altaite (lead telluride), (100) slab, PbTe termination above PbTe | r2SCAN+rVV10 | specific surface energy 0.3 J/m2